Simulation summary

formula; symmetry; system; functional; remark; result
Mg₂CdO₃; P3̄m1; F_O defect, 1b (0 0 0.5), allowed μi giving the lowest defect E_form; r²SCAN with HSE06 band edges; further charges may be stable; "formation energy with Fermi level at valence band top (charge +1) -2.11 eV; formation energy with Fermi level at valence band top (charge 0) 1.51 eV"
Zn₂Sn₂As₃P; C2; V_P defect, growth conditions giving the lowest defect formation energy; r²SCAN+rVV10 with HSE06 band edges; further charges may be stable; "formation energy with Fermi level at valence band top (charge +1) 1.48 eV; formation energy with Fermi level at valence band top (charge 0) 1.38 eV; formation energy with Fermi level at valence band top (charge -1) 1.94 eV; formation energy with Fermi level at valence band top (charge -2) 3.52 eV; formation energy with Fermi level at valence band top (charge -3) 4.83 eV"